Calculated properties

When In₄FeTi₇N₄ in P3̄m1, no. 164 (middle pair) is calculated with PBEsol, the density of states within about 0.4 eV of the Fermi level is 0.576 states/eV per atom, the spin polarisation near the Fermi level is -20.20 %, the net spin moment of the cell is 4.288 μB and the largest spin moment on one atom is 1.971 μB.
When the neutral O vacancy (V(O)) (next to 2 In and 1 Tl) in InTlK₂O₄ in P2/m, no. 10 (32-atom cell, from the pure elements) is calculated with BLYP+D3(BJ) (remark: doubtful: it includes the strain energy of another functional's geometry), the defect formation energy is 3.57 eV.
When GaB2As2Sb in Cm is calculated with r2SCAN, the lattice constant a is 6.395 Å, the lattice constant b is 11.19 Å and the lattice constant c is 3.641 Å.
When Mg₂BaO₃ in Immm, no. 71 is calculated with LDA, the calculated band gap is 3.12 eV.
When sinoite (Si₂N₂O) is calculated with PBEsol, the calculated band gap is 4.94 eV.
When Ga₂AgPtSr in P4/nmm, no. 129 is calculated with r2SCAN-L, the density of states within about 0.2 eV of the Fermi level is 0.520 states/eV per atom.
In the lab, undoped Ga2O3 (monoclinic, C2/m) shows a band gap of 4.9 eV. We ran DD-RSH-CAM on the neutral O vacancy (V(O)) (site 2 of 3) in Ga₂O₃ in R3m, no. 160 (35-atom cell) and found that its calculated widest gap near the Fermi level is 4.369 eV and its calculated gap between filled and empty levels is 4.369 eV.
We ran LDA on Bi substituting for Fe (13-fold site) in Fe5Al8 in I-43m (1 in 10) and found that its density of states within about 0.4 eV of the Fermi level is 0.704 states/eV per atom, its spin polarisation near the Fermi level is -41.84 %, its net spin moment of the cell is 10.93 μB and its largest spin moment on one atom is 1.665 μB.
We ran PBEsol on a free-standing 2D crystal of WSTe in P6₃mc, no. 186 (2 layers) (remark: doubtful) and found that its ionization energy is 3.23 eV.
When La5SiTe4 in I4/m is calculated with LDA, the density of states within about 0.4 eV of the Fermi level is 0.500 states/eV per atom.
When a (100) film of Rh2InSn (about 9 Å thick ({110} on the underlying cubic axes), with Mg for the outermost In) is calculated with PBEsol, the work function is 4.45 eV.
We ran vdW-DF3-opt2 on a Hf-for-Ti substitution (Hf(Ti)) (site 1 of 2) in MoVTi₂C₄ in R3m, no. 160 (1 in 8) (remark: doubtful: it includes the strain energy of another functional's geometry) and found that its substitution energy is 0.18 eV.
When Ca substituting for Y (next to 1 Ni and 6 Pt) in Y3Pt2Ni in P21/m (1 in 12) is calculated with PBEsol, the density of states within about 0.4 eV of the Fermi level is 0.621 states/eV per atom.
When the neutral Pd vacancy (V(Pd)) (site 5 of 5) in BiAuPd₁₄ in P4/mmm, no. 123 (32-atom cell) is calculated with r2SCAN, the density of states within about 0.4 eV of the Fermi level is 1.277 states/eV per atom.
When Hf substituting for Ca in BaCaPt2Ga2 in P-3m1 (1 in 4) is calculated with TM (remark: doubtful: it includes the strain energy of another functional's geometry), the substitution energy is -0.64 eV.
When a thin (110)-oriented layer of Ag₂RhSr₄ (about 13 Å thick (on the ordered crystal's own axes), with Ba for the outermost Sr) is calculated with HSE06, the work function is 2.34 eV.